DFT results

Compound  Symmetry  Functional  Result
LiSi6S  R-3m, No. 166  r2SCAN+rVV10  density-of-states mass of the holes 0.95 mₑ
CaMg5SbAs3  P3m1  r2SCAN meta-GGA  density-of-states mass of the holes 1.84 mₑ; holes' distance to the next band at their edge 0.00 eV; holes' least distance to the next band, among the states near their edge 0.00 eV; limited density-of-states mass of the electrons 1.57 mₑ
alpha-zirconium nitride iodide  Pmmn, No. 59  r2SCAN meta-GGA  density-of-states mass of the holes 0.69 mₑ; holes' distance to the next band at their edge 0.25 eV; holes' least distance to the next band, among the states near their edge 0.17 eV; mean electron mass within the layers 0.31 mₑ
AgCuTeBr6  R3  r2SCAN+D4  density-of-states mass of the holes 8.09 mₑ; holes' distance to the next band at their edge 0.00 eV; holes' least distance to the next band, among the states near their edge 0.00 eV; mean hole mass within the layers 2.10 mₑ
Sr3MgGe2O8  C2/c, No. 15  r2SCAN meta-GGA  density-of-states mass of the holes 8.92 mₑ; hole mass in the heaviest direction 15.91 mₑ
KTl2ScCl6  Fm-3m  r2SCAN meta-GGA  density-of-states mass of the holes 11.407 mₑ; holes' distance to the next band at their edge 0.29 eV; ratio of the heavier carrier's mean mass to the lighter one's 2.22; mean mass of the heavier carrier 2.75 mₑ
LuCuSeS  P3m1, No. 156  r2SCAN meta-GGA  density-of-states mass of the holes 0.968 mₑ; holes' distance to the next band at their edge 0.00 eV
rubidium tantalate  Pm-3m, No. 221  r2SCAN meta-GGA  density-of-states mass of the holes 7.683 mₑ; holes' distance to the next band at their edge 0.00 eV
Ga3AsS2  P3m1, No. 156  r2SCAN meta-GGA  density-of-states mass of the holes 1.93 mₑ; holes' distance to the next band at their edge 0.00 eV; holes' least distance to the next band, among the states near their edge 0.00 eV; mean electron mass within the layers 0.19 mₑ